Co2Ir (P-3m1) by r2SCAN => formation energy 0.09 eV/atom